DFT-PBEsol run on PtPd₂Al (P4/mmm) finished: bulk elastic modulus = 212 GPa